Simulation summary

CsIF (I4/mmm) by SG4 -> C<sub>13</sub> 12.56 GPa, C<sub>33</sub> 54.97 GPa, C<sub>44</sub> 3.85 GPa, ν (Hill average) 0.322, longitudinal acoustic velocity (polycrystalline average) 2.301 km/s, transverse wave speed c<sub>T</sub> in a polycrystalline solid 1.179 km/s
aluminium antimonide (P6<sub>3</sub>/mmc) by TM -> ΔE<sub>f</sub> 0.03 eV atom⁻¹; vs experiment: AlSb (sphalerite, F-43m): formation enthalpy -12.44 kcal/mol (298 K, extrapolated from 800 K with constant ΔCp, solid-electrolyte emf)
Ag<sub>2</sub>BaGeSSe<sub>3</sub> (P1), ε_[100] = -1%, uniaxial by hybrid DFT (HSE06) -> theoretical VBM–CBM gap 1.21 eV
niobium cadmium chloride NbCdCl<sub>4</sub> (C2/m) by PBEsol+DMFT -> theoretical VBM–CBM gap 0.00 eV
AlAs<sub>3</sub>Ga<sub>2</sub>InSb (Amm2) by hybrid DFT (HSE06) -> m<sub>e</sub>* 0.06 m0
CsF<sub>6</sub>GeLi (P312) by hybrid DFT (HSE06) -> theoretical lowest direct bandgap 8.562 eV
La-Y-Co compound LaYCo (Immm), under an applied pressure of 8 GPa by PET-OMat-S (machine-learned potential) -> lowest optical-branch frequency at the BZ center (negative for an imaginary mode) 39.27 1/cm
silver lead tin chloride Ag<sub>2</sub>PbSnCl<sub>6</sub> (R3) by DFT (LDA) -> theoretical VBM–CBM gap 2.65 eV
hafnium zirconium ruthenium antimonide HfZr<sub>3</sub>Ru<sub>4</sub>Sb<sub>4</sub> (P-43m) by DFT (PBEsol) -> bulk modulus K 152 GPa
CGe<sub>4</sub>SiSn<sub>2</sub> (Fmm2), ε_[001] = +1.6%, uniaxial by r²SCAN+D3(BJ) -> density of states within about 0.2 eV of the Fermi energy 0.031 states/eV per atom
Mo<sub>2</sub>SSe<sub>3</sub>Te<sub>2</sub>W (Cm) by BEEF-vdW -> V/N 23.6 Å3/atom
CuGaSSe (I2<sub>1</sub>2<sub>1</sub>2<sub>1</sub>) by r²SCAN+D4 -> ΔE<sub>f</sub> -0.66 eV atom⁻¹
CaN<sub>4</sub>Si<sub>2</sub>Zn (I-4) by GLLB-SC -> m<sub>e</sub>* 0.35 m0
CuNbVO6 (P1) by SevenNet-l3i5 (machine-learned potential) -> V/N 14.5 Å3/atom
Ba-Pd-Cu compound Ba<sub>2</sub>PdCu (R3m) by DFT (PBEsol) -> electrical resistivity at 300 K 37.4 micro-ohm cm
Ta-Nb-Pd compound Ta<sub>2</sub>NbPd (P4/mmm) by LDA (VWN)+SOC -> theoretical VBM–CBM gap 0.00 eV
barium strontium magnesium oxide BaSr<sub>2</sub>Mg<sub>2</sub>O<sub>5</sub> (C2/m) by DFT (r2SCAN) -> reciprocal of the direction-averaged inverse hole effective mass 1.002 m0
Al<sub>4</sub>At<sub>4</sub>SeTe<sub>3</sub> (P1) by DD-PBE0 -> theoretical VBM–CBM gap 2.35 eV
magnesium cadmium mercury selenide Mg<sub>2</sub>Cd<sub>3</sub>HgSe<sub>6</sub> (P3m1) by DFT (PBEsol) (remark: without LO-TO splitting) -> highest phonon wavenumber at q = 0 (without LO–TO splitting) 304 1/cm
TaAu3 (P4/mmm) by DFT (r2SCAN) -> phonon contribution to the basal-plane electrical resistivity at 300 K 10.36 micro-ohm cm, ρ<sub>c</sub> (phonon-limited, 300 K) 18.14 micro-ohm cm, dimensionless electron–phonon coupling λ<sub>el</sub>-ph 0.403, conduction-electron mean free path at 300 K 8.576 nm
CN<sub>2</sub>NbV<sub>2</sub> (Amm2), fixed NbMo<sub>2</sub>CN<sub>2</sub> cell by SCAN -> density of states within about 0.2 eV of the Fermi energy 0.628 states/eV per atom
MgTiSe3 (R-3) by DFT (PBEsol) -> lowest optical-branch frequency at the BZ center (negative for an imaginary mode) 64.04 1/cm
Sn2GeSi (P-4m2), at 8 GPa by PBEsol on HSE06 bands + SOC -> electron mobility along the c axis at 300 K 2070 cm2/V·s
gamma-magnesium orthogermanate by vdW-DF-cx (remark: doubtful: it includes the strain energy of another functional's geometry) -> ΔE<sub>f</sub> -2.45 eV atom⁻¹